MoMn₅C₃ in Cm was studied in r²SCAN (remark: the magnetic order is undecided), where its total magnetic moment per atom equals 1.38 μ_B/atom.

Within r²SCAN, Fr₄RbAu₅ in I4/m is found to have a total magnetic moment per atom of 0.00 μ_B/atom.

CuV8O20 in P2/m was studied in r²SCAN (remark: the magnetic order is undecided), where its total magnetic moment per atom equals 0.03 μ_B/atom.

Within r2SCAN+U, RaLaV₂O₆ in P4/nmm is found to have a total magnetic moment per atom of 0.00 μ_B/atom.

MgCrN2 in R-3m was studied in r²SCAN, where its total magnetic moment per atom equals 0.50 μ_B/atom.

K₂AgHgAsSe in P-3m1 was studied in r2SCAN+rVV10, where its total magnetic moment per atom equals 0.00 μ_B/atom.

Within r²SCAN, NaTaWN4 in C2221 is found to have a total magnetic moment per atom of 0.00 μ_B/atom.

C₁₆TeS₂ in P1 was studied in r2SCAN+rVV10, where its total magnetic moment per atom equals 0.00 μ_B/atom.

Within r²SCAN, SrTa3O4 in I4/mcm is found to have a total magnetic moment per atom of 0.00 μ_B/atom.

YAg2ScO4 in P2/c was studied in r²SCAN, where its total magnetic moment per atom equals 0.00 μ_B/atom.

Within r²SCAN, Pd₅Se in C2/m is found to have a total magnetic moment per atom of 0.00 μ_B/atom.

Sr2Mg3S5 in Pmn21 was studied in r²SCAN, where its total magnetic moment per atom equals 0.00 μ_B/atom.